{"compound": "SrIn2P2", "space_group": "R-3m", "method": "HSE06+D3", "calculated energy band gap [eV]": 1.17}
{"compound": "cubic Y₂NH₃", "space_group": "Pn-3m, #224", "method": "r2SCAN meta-GGA", "bulk modulus B0 [GPa]": 105}